Calculations on an O atom (bonded to H and C, and to Ga of the surface; donating an H bond to O) of intact adsorbed MeOH on OH-terminated amorphous InGaZnO$_4$ (6.9 OH nm⁻²) (adsorption density 0.86 nm⁻²) with r2SCAN ΔSCF on r2SCAN+rVV10 geometries (remark: not checked against measurements; one small patch, and a learned potential made the glass; the surface is metastable, as it has a lower form; at best metastable, as a reacted form is lower) yield an O 1s core-level shift relative to O bonded to H and C in gas-phase methanol of -0.88 eV, an initial-state part of the O 1s shift (relative to O bonded to H and C in gaseous MeOH) of 1.16 eV and a final-state (screening) part of the O 1s shift (relative to O bonded to H and C in gaseous MeOH) of -2.04 eV.
Calculations on an O atom (in CO; bonded to C; accepting an H bond from N) of reacted CO (turned into CH2NO (with NH2 from the slab, on Si)) on β-Si$_3$N$_4$ (0001) with surface densities of 6.0 nm⁻² for NH$_2$ and 6.0 nm⁻² for NH (adsorption density 0.67 nm⁻²) with HSE06 ΔSCF on r2SCAN+rVV10 geometries (remark: not checked against measurements; other products may be lower; less sure, as electrons probably drifted into a level that the hole pulls down) yield an O 1s binding energy shift relative to O bonded to C in gas-phase CO of -7.80 eV.
With r2SCAN ΔSCF, we obtain for an O atom (bonded to 2 Ti at 1.87 to 1.98 Å and 1 Hf at 2.03 Å; 1.6 Å into the monoclinic HfO2(010) from the electrode's outer plane) in a stack of monoclinic HfO2(010) between TiN(001) electrodes with 7.5 more O per nm² (remark: atoms' shifts narrowly missed their lab check; one small model of the interface; the shift's zero is unsure by a few tenths of an eV) an E$_B$ − ⟨E$_B$⟩ for O 1s (average taken in monoclinic HfO$_2$(010), 3–5.5 Å from the metal) of -0.82 eV.
Calculations on an O atom (bonded to 3 Hf at 1.98 to 2.15 Å; 4.3 Å into the amorphous HfO2 from the SiO2/HfO2 interface nearest the channel's upper face) in a stack of HfO2/SiO2 on Si(110) with PBEsol ΔSCF on HSE06 geometries (remark: atoms' shifts narrowly missed their lab check; one small model of the interface; includes this model's interface dipole) yield an O 1s core-level shift relative to the mean binding energy inside the amorphous SiO$_2$ on the channel's top face of -2.04 eV, an O 1s binding energy shift due to initial-state effects, relative to the line averaged over the interior of the amorphous SiO$_2$ film on the channel's upper side of -0.88 eV and a screening term in ΔE$_B$(O 1s), with zero at the interior mean of the a-SiO$_2$ film on the top surface of the channel of -1.16 eV.
Calculations on Ti on Zn's site in wurtzite ZnO (space group P63mc) (charge +2, atom: O with 1 Ti at 1.84 Å and 3 Zn at 2.10 Å, 1.8 Å from the defect) with r2SCAN ΔSCF (remark: such values missed their lab check) yield an O 1s binding energy shift with respect to the pristine bulk of 1.61 eV, an initial-state contribution to the O 1s core-level shift relative to the perfect crystal of 1.76 eV and a final-state contribution to the O 1s core-level shift relative to the perfect crystal of -0.15 eV.
Calculations on an O atom (of a hydroxyl; neighbours Ga at 1.96 Å (which has 5 O), Ga at 1.98 Å (5 O); H at 0.969 Å; 0.97 Å from the defect) at interstitial H (charge -1; as a hydroxyl; nearest metals Ga at 2.3 Å, Ga at 2.4 Å, Ga at 2.4 Å, Ga at 2.9 Å and Ga at 3.0 Å) in amorphous Ga-Zn oxide (Ga:Zn = 5:1) with LAK ΔSCF on r2SCAN geometries (remark: a learned potential made the glass; metals trap two of the electrons, and in HSE06 such forms are almost never as stable as charge +1; without the cell's charged background, about 0.2 eV higher per unit of positive charge) yield a core-electron binding energy shift ΔCEBE of O 1s from the O mean in the defect-free film of 0.50 eV.
Calculations on an O atom (bonded to 2 H, and to Ta of the surface) of intact adsorbed H2O on adsorbate-free cubic-phase TaN(100) with structural distortion (adsorption density 0.65 nm⁻²) with r2SCAN ΔSCF on r2SCAN+rVV10 geometries (remark: not checked against measurements; the thin slab distorts; the surface is metastable, as it has a lower form; the slab is probably too thin, so it may be 0.4 eV off; at best metastable, as a reacted form is lower) yield an O 1s binding energy shift relative to O bonded to 2 H in gas-phase H$_2$O, with the work function of the adsorbate-free surface added of -2.00 eV, an oxygen 1s chemical shift (initial-state part, relative to oxygen bonded to 2 H in H$_2$O vapour, after adding the work function of the surface without adsorbates) of 1.93 eV and a screening contribution to the O 1s binding energy shift with respect to O bound to 2 H in gaseous H$_2$O, with the work function of the adsorbate-free surface added of -3.93 eV.
With r2SCAN ΔSCF, we obtain for an O atom (bonded to 1 Al at 1.85 Å and 3 Hf at 2.04 to 2.76 Å; 1.8 Å into the amorphous HfO2 from the electrode's outer plane) in a stack of amorphous HfO2 between Ti3AlC(001) electrodes (remark: atoms' shifts narrowly missed their lab check; one small model of the interface; the stack's own moments are left out; the shift's zero is unsure by a few tenths of an eV) an oxygen 1s binding energy minus its average over the amorphous HfO$_2$ region 3 to 5.5 Å away from the metal of -0.60 eV.